DFT results

crystal; case; theory; result
gas-phase ligand exchange SiH2(CH3)(N(CH3)2) + H2 → SiH3N(CH3)2 + CH4; -; ωB97X-D3(BJ); "first reactant's reacting Si–C bond length 1.87 Å; MBO of the reacting Si–C bond in reactant 1 1.10; Hirshfeld charge of Si in the first reactant 0.36 e; interatomic distance of the second reactant's H–H bond involved in the reaction 0.76 Å; MBO of the reacting H–H bond in reactant 2 1.00"
second transition state in the aqueous cleavage of the Si-C bond of Si(OSiH3)2(OH)-CH3 (a cluster model of a low-k organosilicate) by HF with H3O⁺; "3 further explicit waters, etchant at 1 mol/L, its parts already together, associative path; at this point: Si-C breaks and 2 H transfers"; B3LYP-D4/C-PCM; "r(Si–C_leaving) 2.028 Å; magnitude of the imaginary frequency ν‡ 1232 cm-1"